First-principles data

## NH2 on CoAl(110) with mixed Al/Co termination, 0.91 nm² of surface per periodic cell
rev-vdW-DF2 results
remark: not checked against measurements; the surface itself rearranges; at best metastable in rev-vdW-DF2
ΔEf per adsorbate at 14.3 nm^-2 vs. NH3(g) and H2(g), mean: 0.01 eV
ΔEf per adsorbate at 15.4 nm^-2 vs. NH3(g) and H2(g), mean: 0.21 eV

## the aqueous cleavage of the B-N bond of B(OH)2-NHB(NH2)2 (a cluster model of boron nitride) by F⁻, 3 further explicit waters, etchant at 1 mol/L, associative path
ωB97M-V/SMD//B3LYP-D4 results
remark: this method missed its lab check
overall free-energy barrier ΔG‡ (25 °C, largest climb from the reactants or any earlier minimum): 73.2 kJ mol⁻¹
log₁₀(k_TST/s⁻¹) per bond (25 °C, [etchant] = 1 M): 0.0
log10 of the dilute-limit bimolecular TST rate constant per bond in M⁻¹ s⁻¹ at 25 °C: 0.0

## the gas-phase dissociative electron attachment e⁻ + MoF5(NHMe) → MoF4(NHMe) + F⁻
PBE0-D3(BJ)//ωB97X-D3(BJ) results
remark: not checked against measurements
thermochemical reaction threshold ΔE(0 K): -0.04 eV

## amorphous indium-gallium oxide (1:5 In:Ga), O atom (bonded to 3 Ga; 3.66 Å from the defect) at interstitial H (charge -1; as a hydroxyl; nearest metals Ga at 2.5 Å, In at 2.6 Å, Ga at 2.7 Å, Ga at 3.0 Å and Ga at 3.1 Å)
r2SCAN results
remark: such values missed their lab check; a learned potential made the glass; metals trap two of the electrons, and in HSE06 such forms are almost never as stable as charge +1
¹⁷O quadrupole coupling C_Q (eQV_zz/h): 4.33 MHz
electric-field-gradient (EFG) asymmetry η: 0.62

## Ge (Fd-3m) with Ga on 3.12% of the Ge sites (1.4×10²¹ cm⁻³), periodic array of neutral dopants, at the undoped r2SCAN lattice, conduction band edge taken at L
r2SCAN results
remark: not checked against measurements
spin-orbit correction to the Fermi level's depth below the valence band maximum of the undoped host with rigid bands at the same hole density: 0.092 eV

## scission of surface-bound CCHCHCO into surface-bound CHCHC and CO on Rh(111)
rev-vdW-DF2 results
breaking C–C bond length in the transition state: 1.80 Å
modulus of the imaginary harmonic frequency of the transition structure on a rigid slab: 464 cm^-1
Bader charge on the adsorbate in the transition state (net): -0.50 e
zero-point energy contribution to the forward activation barrier: -0.05 eV

## amorphous gallium-zinc oxide (1:2 Ga:Zn), O atom (bonded to 4 Zn; 3.35 Å from the defect) at an O vacancy holding one H (charge +1; as H on metal; the missing O was bonded to 1 Ga and 3 Zn; nearest metals Ga at 1.8 Å, Zn at 1.9 Å, Zn at 2.4 Å, Zn at 3.0 Å and Zn at 3.2 Å)
HSE06 on r2SCAN geometries results
remark: such values missed their lab check; a learned potential made the glass
¹⁷O quadrupole coupling C_Q (eQV_zz/h): 3.58 MHz

## gaseous SiCpMe3, name: (cyclopentadienyl)trimethylsilane
ωB97M-V without VV10//ωB97X-D3(BJ) results
molecular dipole moment: 0.96 D

## Br atom loss from gas-phase CoOBr2⁻ to give CoOBr⁻
ωB97M-V//ωB97X-D3(BJ) results
remark: not checked against measurements; unsure, as CCSD(T) disagrees; the double hybrid and the other functionals disagree
ΔE_diss(0 K): 2.78 eV

## thermal ALD of Mo on Mo(110) from MoCl5, then H2O, doses: 10 Pa for 2 s then 100 Pa for 10 s, with 5 s purges
a mean-field microkinetic model on r2SCAN+rVV10//rev-vdW-DF2 (worse than guessing on published processes) results
remark: this model missed its lab check; saturation is unsure, as dense layers rebuild the surface; no growth of Mo, with solid MoO2 favoured; that may be false, as this functional puts deposition too far uphill
net Mo loading per cycle at T = 300 °C: 0.00 atoms/nm²
net Mo loading per cycle at T = 400 °C: 0.00 atoms/nm²

## pristine Ru(0001), band of the skeletal bend at Ru bonded to C and 9 Ru (mixed with the skeletal bend at CH2 bonded to C and three Ru; antisymmetric Ru-C stretch of CH2 bonded to C and three Ru; one mode per cell) at the reacting site before the step Et* + H* → C2H6 (earlier: C2H6 dissociates at a bond to H), cell covering 1.0 square nanometres
rev-vdW-DF2 results
remark: not checked against measurements
infrared intensity per cell for polarization perpendicular to the surface: 0.0 km/mol

## 2H-molybdenum diselenide (P6_3/mmc), W_Mo defect, dopant-favourable growth limit, (Δμ_W, Δμ_Mo) = (0, -0.42) eV with respect to the elements
r2SCAN+rVV10 with HSE06 band edges results
remark: not checked against measurements
defect formation energy of the 0 charge state for EF at the valence band edge: -0.01 eV
formation energy (EF = Eg/2): -0.01 eV

## amorphous 1:3:6 indium-gallium-zinc oxide, In atom (bonded to 6 O; 3.78 Å from the defect) at an O vacancy (charge 0; the missing O was bonded to 1 Ga and 3 Zn; nearest metals Zn at 1.5 Å, Zn at 1.6 Å, Zn at 1.9 Å, Ga at 2.6 Å and Zn at 3.1 Å)
LAK on r2SCAN geometries results
remark: such values missed their lab check, which had only other elements; a learned potential made the glass; includes a lasting rearrangement of the glass
¹¹⁵In C_Q: -126 MHz

## amorphous form of InGaZnO4, O atom (bonded to 1 In, 1 Ga and 1 Zn; 2.77 Å from the defect) at an O vacancy holding one H (charge +1; as H on metal; the missing O was bonded to 1 In, 1 Ga and 1 Zn; nearest metals Ga at 2.0 Å, Zn at 2.0 Å, In at 2.5 Å, Zn at 3.2 Å and In at 3.4 Å)
r2SCAN results
remark: such values missed their lab check; a learned potential made the glass
¹⁷O quadrupole coupling C_Q (eQV_zz/h): 4.12 MHz
electric-field-gradient (EFG) asymmetry η: 0.48

## amorphous In-Ga-Zn oxide (In:Ga:Zn = 5:1:6), In atom (bonded to 6 O; to 5 O without the defect; 2.94 Å from the defect) at an O vacancy holding one H (charge +1; as H on metal; the missing O was bonded to 3 In; nearest metals In at 2.1 Å, In at 2.3 Å, In at 2.6 Å, In at 2.9 Å and In at 3.3 Å)
LAK on r2SCAN geometries results
remark: such values missed their lab check, which had only other elements; a learned potential made the glass
¹¹⁵In C_Q: -195 MHz

## aluminum nitride (P6_3mc), pure edge threading dislocation with b = 1/3⟨11-20⟩, Burgers vector 1/3⟨11-20⟩, line along [0001], glide plane (1-100), core structure: 4 ring, dipole array with cores 18 Å apart
r2SCAN results
remark: not checked against measurements
total dislocation energy per unit length, core plus elastic: 2.715 eV/Å
Kb²/4π: 0.867 eV/Å
dislocation formation volume per unit length: 1.1 Å³/Å

## Sc5Pt9Si7 (P-6), r2SCAN structure
r2SCAN + Boltzmann transport with a constant relaxation time results
remark: this method missed its lab check on Hall coefficients for a constant mean free path; so anisotropic that a polycrystal's value can lie far from the mean
295 K ordinary Hall coeff. (low field, B along a, − for electrons, + for holes): 24.2 ×10⁻¹⁰ m³/C
low-field ordinary Hall coefficient RH at 295 K for B ∥ c: -29.1 ×10⁻¹⁰ m³/C
orientationally averaged weak-field ordinary Hall coefficient at 295 K: 6.45 ×10⁻¹⁰ m³/C

## amorphous SiO2 film surface with an areal OH density of 4.1/nm², reaction Mo(C6H6)2 → Mo(C6H6)* + C6H6, cell footprint 1.45 nm²
r2SCAN+rVV10 results
remark: not checked against measurements; a structure isn't fully relaxed; one patch of a glass that a learned potential made; the slab has a lower form
reaction energy from the separated reactants to the separated products: 2.22 eV

## third transition state in the aqueous cleavage of the Si-O bond of Si(OH)F2-OH by HF2⁻, 3 further explicit waters, etchant at 1 mol/L, associative path; at this point: Si-O breaks and H transfer
B3LYP-D4/C-PCM results
Si–O_LG distance (LG: leaving group): 2.516 Å
magnitude of the imaginary frequency ν‡: 88 cm^-1

## fourth transition state in the aqueous cleavage of the Si-N bond of Si(NH2)2F-NHSiH3 (a cluster model of silicon nitride) by water (helped by NH4⁺), 3 further explicit waters, etchant at 1 mol/L, associative path; at this point: H transfer
B3LYP-D4/C-PCM results
Si–N_LG distance (LG: leaving group): 1.724 Å
magnitude of the imaginary frequency ν‡: 1084 cm^-1

## (111) surface of iridium with 25% of its fcc hollows occupied by oxygen in a 2×2 superstructure, surface O atom (bonded to Ir, and to C of the adsorbate; 0.7 Å above the adsorbate-free surface's top heavy atom) beside intact adsorbed acetylacetone (enol), surface coverage 0.98 nm⁻²
PBEsol ΔSCF on r2SCAN+rVV10 geometries results
remark: its lab check passed, but had no case like this; a bond of the surface opens
O 1s core-level binding energy relative to EF (calibrated against one experimental peak): 530.29 eV

## transition state 1 of the aqueous Si(NH2)2F-NHSiH3 + HF reaction (Si-N cleavage, silicon nitride cluster model), no further explicit waters, etchant at 1 mol/L, associative path; at this point: Si-F forms and H transfer
ωB97M-V/SMD//B3LYP-D4 results
Wiberg bond index of the Si–N bond to the leaving group: 0.55
IAO partial charge of the central Si: 1.88 e
IAO charge on the leaving N: -1.01 e
Wiberg bond order (WBO) of the forming silicon–fluorine bond: 0.10

## amorphous 3:1:1 indium-gallium-zinc oxide, H atom (of a hydroxyl; nearest O at 0.975 and 2.06 Å; its O has Zn at 2.12 Å (which has 4 O), In at 2.22 Å (6 O), In at 2.23 Å (5 O)) at interstitial H (charge +1; as a hydroxyl; nearest metals In at 2.5 Å, Zn at 2.6 Å, In at 2.8 Å, In at 2.8 Å and Zn at 2.8 Å)
r2SCAN results
remark: such values missed their lab check, which had only other elements; a learned potential made the glass; includes a lasting rearrangement of the glass
²H quadrupolar coupling constant (C_Q): 0.270 MHz
electric-field-gradient (EFG) asymmetry η: 0.03

## combined attack of H3PO4 and H3O⁺ on B(OH)2–OSi(OH)3 with B–O bond rupture in water (molecular model of borosilicate glass), extra explicit H2O: 3, etchant: 1 mol/L, preassociated, mechanism: associative
LC-ωPBE-D3(BJ)/SMD//B3LYP-D4 results
remark: this method missed its lab check
G(reactant complex) − G(separated reactants) at 25 °C: 13.1 kJ mol⁻¹
Gibbs free energy of the first transition state (B-O bond formation) relative to the separated reactants at 25 °C: 46.2 kJ mol⁻¹
relative Gibbs energy of intermediate 1 (adduct, 25 °C, separated reactants = 0): 27.2 kJ mol⁻¹
relative Gibbs energy of the adduct INT2 (25 °C, separated reactants as zero): 51.8 kJ mol⁻¹
product-complex free energy at 25 °C, referenced to the free reactants: 34.2 kJ mol⁻¹